Simulation summary

MgMnCu4H in F-43m by r2SCAN meta-GGA -> formation energy 0.03 eV per atom
beta-gallium oxyhydroxide by HSE06 hybrid DFT -> computed band gap 5.20 eV; vs expt.: GaO(OH) (α, orthorhombic, Pnma): optical gap = 5.27 eV (direct allowed, sol-gel film on quartz annealed at 300 C, UV-VIS absorption)
Cu<sub>2</sub>CdO<sub>4</sub> in P2/c by HSE06 hybrid DFT -> computed band gap 1.68 eV
OsAsSe in P2<sub>1</sub>3 by DFT (PBE) -> density 10.39 g/cm³, energy above competing phases 233 meV/atom, cohesive energy 4.65 eV/atom, states at Fermi level 1.49 per eV per atom; vs expt.: OsAsSe (arsenopyrite type, P21/c): density = 10.77 g/cm³ (298 K, X-ray density)